DFT results

HSE06 predicts that BaSrZn2Si2 (P-3m1) has an E_f of -0.43 eV per atom.

r²SCAN-L predicts that Pd3Zn (I4/mmm) has a density of states N(E) averaged over approximately EF ± 0.2 eV of 0.805 states/eV per atom and a mean magnitude of the group velocity on the Fermi surface of 2.718 10⁵ m/s.

LAK predicts that SrCaPI (R3m) has a volume of 32.9 Å3/atom.

r2SCAN gives ilmenite-type LiNbO3 (R-3) (+0.5% biaxial strain in the (0001) plane) a frequency of the lowest Γ-point optical mode (negative values denote imaginary frequencies) of 172.8 cm-1, a mean clamped-ion dielectric constant of 4.149, an isotropically averaged refractive index n(λ → ∞) of 2.037 and a linear birefringence (e-ray index minus o-ray index) of -0.391. Experimentally, unstrained LiNbO3 (R3c) has an electronic permittivity of 4.5 (single crystal, at 1060 nm, square of refractive index at 1.06 um), a refractive index of 2.2 (at 1550 nm) and a size of the birefringence of 0.09 (single crystal, at 589 nm).